First-principles data

compound; symmetry; theory; formation energy [eV/atom]
Cs2Mo3O9(SeO3); #173; DFT-r2SCAN; -2.0
Rb2Np3RuO12; #166; DFT-r2SCAN; -2.6
Chevrel-phase YbMo6S8; -; DFT-r2SCAN; -1.0
BaCoRuAs2; #119; DFT-r2SCAN; -0.7
CoRhCuGe; F-43m; DFT-r2SCAN; -0.2
PtC2N2H8Cl2; #2; r2SCAN+rVV10; -0.4
(TeCl3)(AsF6); #14; r2SCAN+rVV10; -1.8
AgPa2NbO8; #82; DFT-r2SCAN; -3.1
Rb3CeTb2S6; #12; r2SCAN+rVV10; -2.2
Cs4CaCd3F12; #229; DFT-r2SCAN; -3.0
Ag2CuPdF6; #14; DFT-r2SCAN; -1.4
Pd5Cu4Ga; #123; DFT-r2SCAN; -0.3
Ti3BTe; #11; DFT-r2SCAN; -0.6
Rb3OsH7; #136; DFT-r2SCAN; -0.3
CaNpVO6; P21/c; r2SCAN+U; -3.0
Sr2AgZn4Sn3; P-4m2; DFT-r2SCAN; -0.4